DFT results

r2SCAN+rVV10//rev-vdW-DF2 predicts that the reaction MoO2(acac)2(g) + 7/4 CO(g) → Mo(s) + 7/4 CH3CHCHC(CH3)O(g) + 3 CO2(g) (acac: acetylacetonate) (remark: this method missed its lab check, putting depositions too far uphill) has a reaction energy (electronic) of 0.47 eV, a reaction free energy at 200 °C with each gas at 1 bar of -1.01 eV, a reaction free energy at 300 °C with each gas at 1 bar of -1.31 eV and a reaction free energy at 400 °C with each gas at 1 bar of -1.61 eV. rev-vdW-DF2 gives the reaction Rh(CH2CHCH2)3(g) + 21/2 H2(g) → Rh(s) + 9 CH4(g) (remark: this method missed its lab check, putting depositions too far uphill) a reaction energy (electronic) of -10.44 eV, a reaction free energy at 200 °C with each gas at 1 bar of -7.94 eV, a reaction free energy at 300 °C with each gas at 1 bar of -7.73 eV and a reaction free energy at 400 °C with each gas at 1 bar of -7.49 eV. r2SCAN+rVV10//rev-vdW-DF2 gives the reaction RuF5(g) + 5/2 H2(g) → Ru(s) + 5 HF(g) (remark: this method missed its lab check, putting depositions too far uphill) a reaction energy (electronic) of -4.05 eV, a reaction free energy at 200 °C with each gas at 1 bar of -4.72 eV, a reaction free energy at 300 °C with each gas at 1 bar of -4.93 eV and a reaction free energy at 400 °C with each gas at 1 bar of -5.13 eV.